Simulation summary

Compound & Space group & System & Theory & Surface energy σ [J/m2] \\
\hline
rocksalt CaSe & Fm-3m & (001) facet, t$_{film}$ = 5.9 Å & PET-MAD-S 1.6 (machine-learned potential) & 0.44 \\